Crystal; Space group; Theory; Remark; Density of states within about 0.2 eV of the Fermi energy [states/eV per atom]
YPtAl; P6̄2m, #189; HSE06; doubtful: the average over energy may be far from the value at the Fermi level itself, and can even change the other way; 0.486